DFT results

DFT (r2SCAN) run on Cu4In2ScTi (P4/mmm), ordered, space group P4/mmm, 67% unlike pairs finished: theoretical electronic band gap = 0.0 eV
N12 run on WV2CrN4 (Cmmm) finished: formation enthalpy = -0.5 eV/atom
OFR2 run on Ir2MnTa (P4/mmm), ferromagnetic alignment finished: average volume per atom = 14 A^3/atom
hybrid DFT (HSE06) run on AgKO2 (C2/c) finished: theoretical electronic band gap = 2.9 eV
PET-OMat-S (machine-learned potential) run on FePd2Sc4Zn (R-3m) finished: Hill shear modulus = 39.03 GPa, Young's modulus E in the Hill approximation = 102.4 GPa, stiffness matrix element C11 = 144.7 GPa, stiffness matrix element C12 = 69.70 GPa, stiffness matrix element C13 = 59.51 GPa, stiffness matrix element C33 = 151.3 GPa
WC run on CaMnO6W (P312) finished: total magnetic moment per atom = 0.3 Bohr magnetons per atom
DFT (r2SCAN) run on SeTeW (P6_3mc) finished: theoretical direct band gap = 1.391 eV
vdW-DF-cx run on CuLuO3 (Pm-3m) (remark: doubtful: it includes the strain energy of another functional's geometry) finished: formation enthalpy = -1.9 eV/atom